First-principles data

Calculations on a substitutional As impurity at the Ge site (next to 3 Co and 6 Ti) in Ti3Co3Ge2Si in P-6, hexagonal (16.7% As substitution) with LAK yield a density of states within about 0.4 eV of the Fermi level of 0.686 states/eV per atom.
Calculations on a substitutional Se impurity at the P site (site 2 of 4) in GaAl5As2P4 in Cm, monoclinic (1-in-12 replacement) with DFT (PBE) yield a density of states within about 0.4 eV of the Fermi level of 0.195 states/eV per atom.
With rev-vdW-DF2, we obtain for a neutral vacancy on the Te sublattice (next to 1 Mo and 2 Ti) in tungsten titanium molybdenum telluride (WTiMo2Te8) in Pmm2, orthorhombic (calculated in a cell of 24 atoms) a density of states within about 0.4 eV of the Fermi level of 0.265 states/eV per atom.
Calculations on cobalt nickel telluride (CoNiTe2) in P-3m1, trigonal with DFT (r2SCAN) yield a density of states within about 0.4 eV of the Fermi level of 0.677 states/eV per atom.
With DFT (PBEsol), we obtain for a substitutional Nb impurity at the W site in Ta2W2CN3 in Cmm2, orthorhombic (1-in-8 replacement) (remark: doubtful) a density of states within about 0.4 eV of the Fermi level of 0.190 states/eV per atom.
With revTPSS, we obtain for NbMoSSe3 in P3m1 (remark: doubtful) a density of states within about 0.4 eV of the Fermi level of 0.402 states/eV per atom.
Calculations on a substitutional Si impurity at the In site in InBP2 in P3m1, trigonal (25% Si substitution) with vdW-DF-cx (remark: doubtful) yield a density of states within about 0.4 eV of the Fermi level of 0.208 states/eV per atom.
Calculations on a substitutional Ge impurity at the Sb site in dicopper antimonide (Cu2Sb) in P4/nmm, tetragonal (1-in-8 replacement) with DFT (r2SCAN) yield a density of states within about 0.4 eV of the Fermi level of 0.287 states/eV per atom.
Calculations on Sb substituting for Ti (site 2 of 2) in HfTi4Se10 in P-3m1 (1 in 12) with PBE+D3(BJ) yield a density of states within about 0.4 eV of the Fermi level of 0.317 states/eV per atom.
With RPBE, we obtain for a substitutional Ni impurity at the Ir site in A15 Mo3Ir (1-in-8 replacement) a density of states within about 0.4 eV of the Fermi level of 1.067 states/eV per atom.
With WC, we obtain for scandium titanium carbide (ScTiC2) in R-3m, rhombohedral a density of states within about 0.4 eV of the Fermi level of 0.420 states/eV per atom.
With DFT (r2SCAN), we obtain for ordered Zr0.5Ti0.5N in P3m1, trigonal a density of states within about 0.4 eV of the Fermi level of 0.293 states/eV per atom.
Calculations on Hf2S in P63/mmc with LDA (VWN) yield a density of states within about 0.4 eV of the Fermi level of 0.446 states/eV per atom.
With DFT (PBEsol), we obtain for a substitutional Fe impurity at the Al site (7-fold site) in europium gallium aluminum arsenide (EuGaAl2As) in P3m1, trigonal (1-in-12 replacement) (remark: doubtful) a density of states within about 0.4 eV of the Fermi level of 0.929 states/eV per atom and a spin polarisation near the Fermi level of 51.34 %.
Calculations on a neutral vacancy on the Sb sublattice in InAlNSb in R3m, rhombohedral (calculated in a cell of 28 atoms) with DFT (PBEsol) yield a density of states within about 0.4 eV of the Fermi level of 0.206 states/eV per atom.
Calculations on a neutral vacancy on the Ni sublattice in zirconium ruthenium nickel silicide (ZrRuNiSi2) in I-4m2, tetragonal (calculated in a cell of 25 atoms) with DFT (r2SCAN) yield a density of states within about 0.4 eV of the Fermi level of 0.505 states/eV per atom.
With r2SCAN+D3(BJ), we obtain for Sn2S2SeTe in P1 (remark: doubtful: the average over energy may be far from the value at the Fermi level itself, and can even change the other way) a density of states within about 0.4 eV of the Fermi level of 0.102 states/eV per atom.
With AM05, we obtain for a substitutional Nb impurity at the Ti site in sodium copper titanium sulfide (Na2CuTiS4) in P-6m2, hexagonal (1-in-4 replacement) (remark: doubtful) a density of states within about 0.4 eV of the Fermi level of 0.519 states/eV per atom.
With DFT (PBE), we obtain for MnFeIn4O8 in F-43m (remark: not the ground state; doubtful) a density of states within about 0.4 eV of the Fermi level of 0.226 states/eV per atom and a spin polarisation near the Fermi level of -90.66 %.
With PBE+D3(BJ), we obtain for Cl substituting for Se in Re2S3Se in Pm (1 in 4) a density of states within about 0.4 eV of the Fermi level of 0.332 states/eV per atom.
With DFT (PBE), we obtain for a neutral Ir-on-Cu antisite defect in intermetallic IrCoCu2Al4 in Cmm2, orthorhombic (calculated in a cell of 32 atoms) (remark: doubtful) a density of states within about 0.4 eV of the Fermi level of 0.210 states/eV per atom.
With rev-vdW-DF2, we obtain for a neutral vacancy on the N sublattice (site 1 of 3) in hafnium zirconium titanium nitride (HfZrTiN3) in Imm2, orthorhombic (calculated in a cell of 30 atoms) a density of states within about 0.4 eV of the Fermi level of 0.398 states/eV per atom.
With DFT (PBE), we obtain for a neutral vacancy on the N sublattice in Ta3CN2 in P-6m2, hexagonal (calculated in a cell of 24 atoms) a density of states within about 0.4 eV of the Fermi level of 0.361 states/eV per atom.
With AM05, we obtain for a neutral Ta-on-Si antisite defect (site 1 of 3) in TaSi3C4 in P3m1, trigonal (calculated in a cell of 32 atoms) a density of states within about 0.4 eV of the Fermi level of 0.229 states/eV per atom.
Calculations on TiPtS2Se2 in P-3m1, trigonal with MS2 yield a density of states within about 0.4 eV of the Fermi level of 0.371 states/eV per atom.
Calculations on the (10-10) surface of tungsten monophosphide (WP) in P63mc, hexagonal (5.2 Å thick film) with DFT (PBEsol) yield a density of states within about 0.4 eV of the Fermi level of 0.577 states/eV per atom.
With DFT (PBEsol), we obtain for a substitutional Sb impurity at the Sn site in cubic tin monophosphide (1-in-16 replacement) a density of states within about 0.4 eV of the Fermi level of 0.330 states/eV per atom.
Calculations on a substitutional Pd impurity at the Pt site in intermetallic CoPtAl2 in P4/mmm, tetragonal (12.5% Pd substitution) with DFT (PBE) yield a density of states within about 0.4 eV of the Fermi level of 0.392 states/eV per atom, a spin polarisation near the Fermi level of 6.26 %, a net spin moment of the cell of 6.14 μB and a largest spin moment on one atom of 0.796 μB.
Calculations on intermetallic MgAl in R-3m, rhombohedral with DFT (PBE) yield a density of states within about 0.4 eV of the Fermi level of 0.425 states/eV per atom.
Calculations on a neutral vacancy on the Pt sublattice (site 2 of 3) in strontium platinum gold arsenide (Sr4Pt3AuAs4) in Pmm2, orthorhombic (calculated in a cell of 24 atoms) with DFT (PBEsol) (remark: doubtful) yield a density of states within about 0.4 eV of the Fermi level of 0.401 states/eV per atom.
With DFT (PBEsol), we obtain for C14 HfAl2 (remark: doubtful: the average over energy may be far from the value at the Fermi level itself, and can even change the other way) a density of states within about 0.4 eV of the Fermi level of 0.356 states/eV per atom.
With LAK, we obtain for Au substituting for Pd in PtPdSi in C2/m (1 in 8) a density of states within about 0.4 eV of the Fermi level of 0.304 states/eV per atom.